Relaxed structures from a DFT study of Y on Ga's site at the threading edge (a-type) dislocation in GaN (P63mc)

They can include metastable forms and reference structures, such as a clean host or a free molecule. Learned potentials proposed many of the starting structures, and made any amorphous part.

The defect in the dipole's cell (Ga339N340Y), relaxed in r2SCAN:
680
Lattice="27.1075 0 -0.0001 1.6682 27.6389 -0.0003 0 0 10.3674" pbc="T T T"
Ga 19.445 0.197 0.001
Ga 22.819 0.222 0.005
Ga 16.057 0.338 0.006
Ga 26.222 0.371 0.002
Ga 12.666 0.527 0.002
Ga 2.523 0.553 0.002
Ga 5.919 0.704 0.001
Ga 9.279 0.698 0.002
Ga 21.135 2.904 -0.001
Ga 17.816 2.952 0
Ga 24.463 2.96 -0.001
Ga 14.46 3.1 0
Ga 4.146 3.299 -0.001
Ga 7.606 3.47 0.001
Ga 4.556 17.349 -0.001
Ga 18.392 19.754 0.004
Ga 26.969 19.889 0.002
Ga 2.936 20.063 0.001
Ga 12.32 20.112 0.001
Ga 6.059 20.16 0
Ga 9.197 20.176 0
Ga 17.384 22.599 0.004
Ga 14.096 22.796 0.001
Ga 4.364 22.851 -0.001
Ga 7.612 22.915 0
Ga 10.851 22.897 0
Ga 22.803 25.12 0.015
Ga 19.351 25.201 0.02
Ga 26.283 25.275 0.006
Ga 15.934 25.395 0.001
Ga 2.581 25.459 0.002
Ga 5.938 25.597 0
Ga 9.255 25.638 0.001
Ga 12.572 25.569 0.001
Ga 21.218 19.022 0.127
N 18.03 8.443 1.946
N 21.159 8.383 1.946
N 24.295 8.415 1.946
N 27.407 8.54 1.945
N 14.938 8.586 1.945
N 3.331 8.761 1.936
N 11.923 8.804 1.935
N 6.153 9.167 1.888
N 9.11 9.194 1.885
N 19.639 11.192 1.937
N 22.704 11.168 1.937
N 16.605 11.333 1.939
N 25.756 11.268 1.938
N 1.649 11.486 1.936
N 13.615 11.548 1.936
N 4.58 11.796 1.922
N 10.683 11.831 1.92
N 7.629 11.934 1.916
N 21.179 13.935 1.925
N 24.207 13.986 1.928
N 18.17 14.071 1.931
N 27.189 14.214 1.934
N 15.194 14.304 1.936
N 3.05 14.484 1.933
N 12.219 14.531 1.933
N 6.091 14.641 1.931
N 9.173 14.655 1.931
N 22.693 16.678 1.913
N 19.708 16.781 1.921
N 25.641 16.925 1.927
N 16.763 17.059 1.936
N 1.505 17.197 1.938
N 13.768 17.263 1.938
N 4.547 17.362 1.939
N 7.633 17.425 1.939
N 10.72 17.391 1.939
N 21.255 19.492 1.866
N 24.052 19.604 1.906
N 18.408 19.809 1.941
N 26.985 19.903 1.94
N 15.398 19.989 1.939
N 2.942 20.07 1.943
N 12.319 20.118 1.945
N 6.06 20.162 1.945
N 9.197 20.178 1.945
N 24.928 22.497 1.946
N 19.451 0.166 1.971
N 22.809 0.174 1.973
N 16.054 0.316 1.97
N 26.219 0.333 1.965
N 2.521 0.518 1.965
N 12.664 0.502 1.967
N 5.917 0.683 1.97
N 9.276 0.679 1.971
N 17.819 2.929 1.965
N 21.135 2.882 1.963
N 24.459 2.929 1.963
N 0.727 3.071 1.963
N 14.459 3.076 1.964
N 4.144 3.265 1.968
N 11.057 3.274 1.969
N 7.604 3.461 1.982
N 19.518 5.63 1.957
N 22.773 5.623 1.956
N 16.253 5.716 1.959
N 26.05 5.696 1.958
N 2.27 5.854 1.961
N 12.94 5.882 1.962
N 5.687 6.127 1.973
N 9.531 6.156 1.973
N 20.664 22.426 1.975
N 17.366 22.607 1.966
N 28.218 22.701 1.951
N 4.368 22.838 1.953
N 14.092 22.787 1.957
N 7.612 22.905 1.954
N 10.849 22.888 1.955
N 22.803 25.02 1.993
N 19.313 25.197 1.985
N 26.283 25.234 1.97
N 2.581 25.428 1.962
N 15.918 25.379 1.964
N 5.935 25.574 1.962
N 9.252 25.62 1.963
N 12.567 25.55 1.963
Ga 19.006 21.621 2.55
Ga 19.468 2.018 2.593
Ga 22.8 2.028 2.594
Ga 16.106 2.153 2.594
Ga 26.176 2.17 2.594
Ga 12.719 2.342 2.596
Ga 2.474 2.354 2.596
Ga 5.903 2.538 2.599
Ga 9.303 2.537 2.599
Ga 21.142 4.725 2.591
Ga 17.866 4.772 2.591
Ga 24.425 4.77 2.591
Ga 0.642 4.903 2.592
Ga 14.556 4.911 2.592
Ga 4.035 5.097 2.597
Ga 11.176 5.111 2.596
Ga 7.601 5.324 2.634
Ga 19.576 7.47 2.592
Ga 22.737 7.462 2.591
Ga 25.894 7.532 2.592
Ga 16.434 7.554 2.592
Ga 1.905 7.674 2.593
Ga 13.337 7.703 2.593
Ga 4.928 7.886 2.593
Ga 10.334 7.913 2.592
Ga 21.164 10.215 2.59
Ga 24.258 10.247 2.591
Ga 18.08 10.278 2.591
Ga 15.039 10.427 2.59
Ga 27.324 10.376 2.591
Ga 3.221 10.598 2.587
Ga 12.049 10.643 2.586
Ga 6.137 10.958 2.586
Ga 9.134 10.98 2.585
Ga 19.638 13.016 2.586
Ga 22.705 12.988 2.586
Ga 25.76 13.094 2.588
Ga 16.614 13.169 2.587
Ga 1.647 13.323 2.586
Ga 13.635 13.391 2.586
Ga 4.611 13.606 2.589
Ga 10.666 13.64 2.588
Ga 7.637 13.731 2.588
Ga 21.172 15.744 2.578
Ga 24.23 15.796 2.585
Ga 18.157 15.9 2.583
Ga 27.207 16.045 2.586
Ga 15.202 16.15 2.585
Ga 3.073 16.309 2.59
Ga 12.211 16.358 2.589
Ga 6.106 16.457 2.59
Ga 9.17 16.472 2.59
Ga 22.66 18.482 2.57
Ga 19.751 18.623 2.57
Ga 25.612 18.739 2.588
Ga 16.844 18.911 2.585
Ga 1.464 19.03 2.591
Ga 13.824 19.099 2.588
Ga 4.526 19.189 2.59
Ga 10.745 19.22 2.59
Ga 7.634 19.252 2.59
Ga 26.678 21.714 2.591
Ga 15.68 21.812 2.576
Ga 2.784 21.894 2.587
Ga 12.444 21.948 2.587
Ga 6.009 21.992 2.588
Ga 9.227 22.009 2.589
Ga 20.969 24.167 2.605
Ga 24.606 24.318 2.598
Ga 17.565 24.436 2.579
Ga 28.041 24.524 2.591
Ga 14.203 24.619 2.588
Ga 4.294 24.669 2.59
Ga 7.605 24.74 2.59
Ga 10.894 24.724 2.59
Ga 22.789 26.903 2.598
Ga 19.384 27.03 2.589
Ga 26.217 27.073 2.594
Ga 15.988 27.215 2.592
Ga 2.525 27.26 2.593
Ga 5.917 27.415 2.593
Ga 12.606 27.393 2.593
Ga 9.264 27.466 2.593
Ga 7.639 8.448 2.715
Ga 23.662 21.28 2.71
N 21.144 4.74 4.549
N 17.869 4.789 4.55
N 24.424 4.788 4.549
N 19.579 7.471 4.539
N 22.736 7.464 4.538
N 25.887 7.532 4.537
N 16.443 7.55 4.537
N 1.888 7.666 4.532
N 13.359 7.691 4.531
N 4.896 7.862 4.522
N 10.372 7.885 4.52
N 7.643 8.155 4.509
N 21.164 10.208 4.531
N 24.263 10.239 4.532
N 18.076 10.266 4.532
N 15.034 10.409 4.531
N 27.331 10.36 4.531
N 3.232 10.579 4.526
N 12.042 10.622 4.526
N 6.154 10.914 4.504
N 9.121 10.938 4.502
N 19.631 13 4.523
N 22.71 12.976 4.523
N 16.601 13.149 4.526
N 25.776 13.076 4.525
N 1.667 13.301 4.527
N 13.62 13.368 4.528
N 4.63 13.582 4.52
N 10.652 13.616 4.52
N 7.638 13.709 4.516
N 21.172 15.721 4.508
N 24.249 15.775 4.514
N 18.145 15.876 4.517
N 27.223 16.024 4.525
N 15.191 16.125 4.528
N 3.087 16.289 4.529
N 12.2 16.337 4.529
N 6.113 16.442 4.527
N 9.166 16.457 4.527
N 22.695 18.431 4.482
N 19.742 18.571 4.493
N 25.607 18.723 4.518
N 16.847 18.883 4.528
N 1.463 19.014 4.534
N 13.823 19.082 4.535
N 4.527 19.18 4.536
N 7.634 19.244 4.536
N 10.743 19.209 4.536
N 15.67 21.808 4.544
N 2.778 21.899 4.546
N 12.443 21.949 4.546
N 6.007 21.997 4.545
N 9.226 22.013 4.545
N 19.468 2.043 4.559
N 22.802 2.051 4.558
N 16.106 2.184 4.557
N 26.177 2.201 4.555
N 2.474 2.388 4.558
N 12.718 2.373 4.56
N 5.904 2.562 4.568
N 9.3 2.559 4.568
N 0.636 4.927 4.55
N 14.563 4.931 4.551
N 4.03 5.125 4.559
N 11.18 5.136 4.56
N 7.602 5.334 4.593
N 23.499 21.333 4.56
N 18.941 21.594 4.561
N 26.651 21.718 4.551
N 20.992 24.249 4.6
N 24.611 24.332 4.568
N 17.558 24.467 4.556
N 28.038 24.545 4.556
N 14.2 24.639 4.554
N 4.292 24.69 4.553
N 10.893 24.739 4.553
N 7.604 24.756 4.552
N 22.792 26.928 4.571
N 19.384 27.074 4.558
N 26.22 27.105 4.559
N 15.984 27.249 4.559
N 2.526 27.293 4.556
N 5.919 27.442 4.558
N 12.602 27.419 4.559
N 9.263 27.487 4.559
Ga 19.446 0.193 5.19
Ga 22.807 0.202 5.184
Ga 16.051 0.348 5.189
Ga 26.219 0.369 5.186
Ga 12.663 0.532 5.186
Ga 2.523 0.553 5.185
Ga 5.919 0.705 5.185
Ga 9.278 0.699 5.185
Ga 21.134 2.902 5.183
Ga 17.817 2.951 5.183
Ga 24.459 2.953 5.182
Ga 0.727 3.102 5.183
Ga 14.459 3.103 5.183
Ga 4.145 3.299 5.183
Ga 11.058 3.305 5.182
Ga 7.605 3.471 5.184
Ga 19.52 5.639 5.18
Ga 22.771 5.633 5.18
Ga 16.258 5.725 5.178
Ga 26.045 5.708 5.178
Ga 2.263 5.867 5.174
Ga 12.948 5.892 5.173
Ga 5.69 6.151 5.17
Ga 9.529 6.184 5.168
Ga 18.031 8.434 5.181
Ga 21.159 8.379 5.181
Ga 24.294 8.409 5.181
Ga 27.404 8.528 5.181
Ga 14.943 8.571 5.181
Ga 3.326 8.74 5.18
Ga 11.934 8.782 5.179
Ga 6.188 9.111 5.16
Ga 9.083 9.138 5.157
Ga 19.634 11.178 5.18
Ga 22.706 11.155 5.181
Ga 16.596 11.315 5.18
Ga 25.765 11.251 5.181
Ga 1.662 11.464 5.179
Ga 13.606 11.526 5.178
Ga 4.604 11.767 5.175
Ga 10.665 11.802 5.174
Ga 7.632 11.909 5.172
Ga 21.175 13.916 5.178
Ga 24.219 13.964 5.179
Ga 18.156 14.051 5.177
Ga 27.21 14.191 5.179
Ga 15.179 14.282 5.177
Ga 3.072 14.46 5.179
Ga 12.203 14.509 5.179
Ga 6.102 14.624 5.179
Ga 9.169 14.639 5.179
Ga 22.699 16.64 5.171
Ga 19.697 16.745 5.172
Ga 25.657 16.905 5.178
Ga 16.752 17.041 5.178
Ga 1.521 17.176 5.181
Ga 13.76 17.244 5.182
Ga 4.558 17.348 5.183
Ga 7.636 17.415 5.182
Ga 10.717 17.378 5.182
Ga 24.035 19.606 5.167
Ga 18.426 19.783 5.182
Ga 26.977 19.888 5.181
Ga 15.41 19.975 5.186
Ga 2.94 20.063 5.184
Ga 12.325 20.111 5.184
Ga 6.062 20.16 5.184
Ga 9.2 20.176 5.184
Ga 24.892 22.494 5.175
Ga 17.343 22.63 5.185
Ga 28.211 22.712 5.179
Ga 14.095 22.797 5.182
Ga 4.368 22.852 5.182
Ga 7.615 22.915 5.183
Ga 10.853 22.897 5.183
Ga 22.796 25.052 5.198
Ga 19.292 25.247 5.196
Ga 26.28 25.269 5.188
Ga 15.917 25.408 5.188
Ga 2.581 25.459 5.185
Ga 5.938 25.597 5.184
Ga 9.255 25.638 5.184
Ga 12.569 25.57 5.184
Ga 21.259 19.255 5.325
Ga 20.463 22.548 5.37
N 26.219 0.333 7.149
N 2.521 0.518 7.148
N 17.818 2.93 7.148
N 21.135 2.883 7.147
N 24.459 2.929 7.146
N 0.728 3.07 7.146
N 14.457 3.078 7.148
N 19.518 5.63 7.14
N 22.773 5.623 7.14
N 16.253 5.717 7.142
N 26.05 5.696 7.141
N 2.27 5.853 7.145
N 12.94 5.883 7.145
N 18.03 8.442 7.13
N 21.159 8.383 7.13
N 24.295 8.414 7.129
N 27.407 8.54 7.128
N 14.938 8.586 7.128
N 3.332 8.761 7.12
N 11.923 8.804 7.118
N 6.153 9.167 7.072
N 9.109 9.194 7.069
N 19.639 11.191 7.12
N 22.704 11.166 7.12
N 16.604 11.333 7.122
N 25.756 11.267 7.121
N 1.649 11.485 7.12
N 13.614 11.548 7.12
N 4.58 11.796 7.105
N 10.683 11.83 7.104
N 7.629 11.934 7.1
N 21.178 13.933 7.109
N 24.208 13.982 7.111
N 18.169 14.07 7.113
N 27.191 14.212 7.118
N 15.193 14.303 7.12
N 3.05 14.483 7.117
N 12.218 14.531 7.116
N 6.091 14.641 7.114
N 9.173 14.655 7.114
N 22.693 16.667 7.089
N 19.709 16.777 7.097
N 25.646 16.918 7.113
N 16.76 17.056 7.117
N 1.506 17.196 7.121
N 13.767 17.262 7.122
N 4.548 17.362 7.122
N 7.633 17.425 7.122
N 10.72 17.391 7.122
N 21.263 19.521 7.127
N 24.066 19.576 7.093
N 18.395 19.791 7.104
N 26.989 19.901 7.123
N 15.393 19.989 7.125
N 2.944 20.07 7.127
N 12.317 20.118 7.128
N 6.061 20.162 7.129
N 9.196 20.178 7.129
N 24.941 22.497 7.14
N 17.325 22.618 7.136
N 28.223 22.702 7.135
N 4.369 22.839 7.137
N 14.08 22.789 7.137
N 7.612 22.905 7.138
N 10.845 22.888 7.138
N 2.581 25.428 7.145
N 5.935 25.575 7.145
N 9.251 25.621 7.146
N 12.565 25.552 7.147
N 19.448 0.166 7.158
N 22.81 0.176 7.152
N 16.049 0.323 7.152
N 12.662 0.504 7.151
N 5.917 0.683 7.154
N 9.275 0.68 7.154
N 4.144 3.265 7.151
N 11.057 3.275 7.152
N 7.604 3.462 7.165
N 5.687 6.126 7.157
N 9.531 6.157 7.156
N 20.57 22.465 7.234
N 22.807 25.026 7.164
N 19.29 25.223 7.154
N 26.283 25.234 7.153
N 15.913 25.384 7.15
Ga 22.662 18.461 7.742
Ga 19.749 18.611 7.739
Ga 19.467 2.022 7.778
Ga 22.802 2.03 7.776
Ga 16.103 2.158 7.78
Ga 26.176 2.17 7.777
Ga 12.718 2.344 7.78
Ga 2.474 2.354 7.78
Ga 5.903 2.539 7.783
Ga 9.302 2.537 7.783
Ga 21.142 4.725 7.775
Ga 17.865 4.773 7.775
Ga 24.426 4.77 7.775
Ga 0.642 4.903 7.776
Ga 14.555 4.912 7.776
Ga 4.035 5.097 7.781
Ga 11.175 5.111 7.78
Ga 7.601 5.324 7.818
Ga 19.575 7.47 7.775
Ga 22.737 7.461 7.775
Ga 25.894 7.532 7.776
Ga 16.433 7.554 7.776
Ga 1.905 7.673 7.777
Ga 13.337 7.704 7.776
Ga 4.928 7.886 7.777
Ga 10.334 7.913 7.775
Ga 21.164 10.215 7.773
Ga 24.259 10.246 7.774
Ga 18.08 10.277 7.774
Ga 15.039 10.427 7.773
Ga 27.324 10.375 7.774
Ga 3.221 10.597 7.771
Ga 12.048 10.643 7.77
Ga 6.137 10.958 7.77
Ga 9.134 10.979 7.769
Ga 19.637 13.014 7.768
Ga 22.705 12.987 7.769
Ga 25.761 13.091 7.771
Ga 16.614 13.168 7.769
Ga 1.649 13.322 7.771
Ga 13.634 13.39 7.769
Ga 4.612 13.606 7.772
Ga 10.665 13.639 7.772
Ga 7.637 13.73 7.772
Ga 21.17 15.74 7.758
Ga 24.231 15.79 7.763
Ga 18.157 15.897 7.758
Ga 27.211 16.041 7.771
Ga 15.199 16.147 7.769
Ga 3.074 16.308 7.773
Ga 12.21 16.357 7.773
Ga 6.107 16.457 7.774
Ga 9.17 16.472 7.774
Ga 25.624 18.728 7.777
Ga 16.834 18.901 7.771
Ga 1.467 19.029 7.774
Ga 13.819 19.098 7.773
Ga 4.528 19.189 7.774
Ga 10.743 19.219 7.774
Ga 7.634 19.251 7.774
Ga 18.884 21.581 7.775
Ga 26.689 21.713 7.771
Ga 15.654 21.813 7.774
Ga 2.787 21.894 7.771
Ga 12.437 21.949 7.772
Ga 6.01 21.992 7.772
Ga 9.225 22.009 7.772
Ga 20.972 24.275 7.78
Ga 24.61 24.32 7.783
Ga 17.556 24.439 7.779
Ga 28.042 24.524 7.774
Ga 14.199 24.621 7.774
Ga 4.294 24.67 7.774
Ga 7.604 24.741 7.774
Ga 10.893 24.724 7.774
Ga 22.796 26.914 7.778
Ga 19.374 27.045 7.79
Ga 26.218 27.074 7.777
Ga 15.985 27.218 7.779
Ga 2.525 27.26 7.777
Ga 5.917 27.416 7.776
Ga 12.604 27.395 7.777
Ga 9.263 27.466 7.777
Ga 7.639 8.448 7.899
Ga 23.697 21.254 7.855
N 19.466 2.049 9.742
N 22.81 2.066 9.74
N 16.106 2.181 9.742
N 26.179 2.204 9.738
N 2.475 2.388 9.742
N 12.719 2.37 9.744
N 21.144 4.742 9.733
N 17.868 4.789 9.734
N 24.427 4.793 9.732
N 0.638 4.928 9.734
N 14.562 4.929 9.735
N 4.031 5.125 9.743
N 11.181 5.134 9.744
N 16.442 7.549 9.72
N 19.578 7.47 9.722
N 22.736 7.464 9.722
N 25.888 7.533 9.72
N 1.889 7.666 9.715
N 13.358 7.689 9.715
N 4.896 7.862 9.705
N 10.371 7.884 9.703
N 7.643 8.155 9.692
N 21.165 10.206 9.715
N 24.264 10.237 9.715
N 18.075 10.262 9.715
N 15.031 10.404 9.714
N 27.333 10.359 9.714
N 3.232 10.58 9.71
N 12.04 10.62 9.709
N 6.154 10.915 9.688
N 9.12 10.937 9.685
N 19.628 12.993 9.706
N 22.713 12.971 9.706
N 16.592 13.137 9.709
N 25.781 13.072 9.708
N 1.666 13.304 9.711
N 13.615 13.364 9.711
N 4.629 13.582 9.704
N 10.649 13.615 9.704
N 7.637 13.709 9.699
N 21.17 15.708 9.694
N 18.119 15.845 9.695
N 24.261 15.759 9.693
N 27.219 16.031 9.71
N 15.178 16.115 9.712
N 3.085 16.29 9.712
N 12.195 16.336 9.712
N 6.111 16.442 9.711
N 9.164 16.457 9.711
N 22.72 18.387 9.652
N 19.675 18.5 9.657
N 25.583 18.744 9.708
N 16.817 18.855 9.712
N 1.454 19.016 9.718
N 13.813 19.079 9.719
N 4.523 19.18 9.72
N 7.631 19.244 9.72
N 10.738 19.209 9.72
N 23.414 21.372 9.721
N 18.855 21.502 9.718
N 26.63 21.718 9.733
N 15.659 21.81 9.737
N 2.77 21.899 9.73
N 6.004 21.997 9.729
N 9.224 22.014 9.729
N 12.438 21.95 9.731
N 17.581 24.45 9.747
N 21.065 24.374 9.73
N 28.037 24.545 9.739
N 14.204 24.639 9.739
N 4.291 24.689 9.736
N 10.893 24.74 9.737
N 7.603 24.757 9.736
N 26.224 27.111 9.742
N 15.987 27.242 9.744
N 2.527 27.293 9.74
N 5.919 27.441 9.742
N 12.603 27.418 9.743
N 9.263 27.487 9.743
N 5.904 2.562 9.752
N 9.3 2.558 9.752
N 7.603 5.333 9.777
N 24.611 24.344 9.753
N 22.818 26.976 9.75
N 19.383 27.064 9.755
Y 21.049 22.167 10.231
Ga 6.188 9.111 10.343
Ga 9.083 9.137 10.341
Ga 0.728 3.103 10.366
Ga 11.059 3.303 10.366
Ga 19.519 5.638 10.364
Ga 22.772 5.633 10.364
Ga 16.257 5.724 10.362
Ga 26.047 5.71 10.362
Ga 2.264 5.867 10.358
Ga 12.948 5.89 10.357
Ga 5.691 6.152 10.354
Ga 9.529 6.183 10.352
Ga 18.031 8.432 10.365
Ga 21.159 8.377 10.365
Ga 24.295 8.408 10.365
Ga 27.405 8.528 10.365
Ga 14.942 8.569 10.365
Ga 3.326 8.741 10.364
Ga 11.933 8.78 10.363
Ga 19.633 11.172 10.364
Ga 22.706 11.151 10.365
Ga 25.768 11.248 10.365
Ga 16.592 11.308 10.364
Ga 1.662 11.465 10.363
Ga 13.604 11.523 10.361
Ga 4.604 11.767 10.358
Ga 10.665 11.801 10.357
Ga 7.632 11.909 10.356
Ga 21.174 13.902 10.362
Ga 18.145 14.03 10.363
Ga 24.225 13.953 10.365
Ga 27.208 14.194 10.362
Ga 15.173 14.276 10.361
Ga 3.071 14.461 10.363
Ga 12.201 14.508 10.363
Ga 6.102 14.624 10.363
Ga 9.168 14.639 10.362
Ga 22.714 16.599 10.363
Ga 19.666 16.687 10.363
Ga 25.652 16.913 10.361
Ga 16.737 17.026 10.362
Ga 1.52 17.177 10.366
Ga 13.754 17.243 10.365
Ga 7.635 17.415 10.366
Ga 10.714 17.378 10.366
Ga 23.997 19.614 10.358
Ga 15.401 19.975 10.365
Ga 24.89 22.507 10.358
Ga 28.203 22.713 10.364
